Computed values

Compound, System, Functional, Remark, Arrhenius activation energy of molecular desorption (400 °C) [eV], Log10 of the prefactor of molecular desorption in s⁻¹ (400 °C), Log10 of the rate constant of molecular desorption in s⁻¹ (250 °C), Log10 of the rate constant of molecular desorption in s⁻¹ (400 °C), Log10 of the rate constant of molecular desorption in s⁻¹ (550 °C)
amorphous HfO2 with 6.7 F per nm², "MoO2Cl2 adsorbed on a full inhibitor layer of (dimethylamino)trimethylsilane (bound by SiMe3(NMe2) + F* → C2H6N* + SiC3H9F; 2.5 per nm²), 1.19 nm² cell", transition-state theory on r²SCAN+rVV10, not checked against measurements; one patch of a glass that a learned potential made; the slab has a lower form; with estimated vibrations, 1.29, 18.0, 5.6, 8.4, 10.1